Computed values

Compound	Space group	System	Theory	Result
Li2CuAgF4	P-6m2	1 + 1 superlattice	PET-MAD-S 1.6 (machine-learned potential)	volume 10 Å³/atom
trigonal lithium gallium disulfide (LiGaS2)	P-3m1, no. 164	-	PET-OMAD-S+D3(BJ) (machine-learned potential)	energy of formation -1.1 eV/atom